HoPO4 (holmium(III) phosphate) [I4_1/amd] by r2SCAN0 => maximum Gamma-point phonon wavenumber with the LO-TO correction 1233 cm-1
Ca12Al14O33 (dodecacalcium hepta-aluminate) [I-4] by DFT-LDA => maximum Gamma-point phonon wavenumber with the LO-TO correction 938 cm-1
YLF (lithium yttrium fluoride) by r2SCAN, harmonic => maximum Gamma-point phonon wavenumber with the LO-TO correction 587 cm-1
ZnTe (zinc telluride) by HSE06+D3 => maximum Gamma-point phonon wavenumber with the LO-TO correction 217 cm-1, wavenumber of the LO mode at the zone centre 217 cm-1 [observed: zone-centre LO phonon = 203 cm⁻¹ (zincblende, polycrystal, Raman)]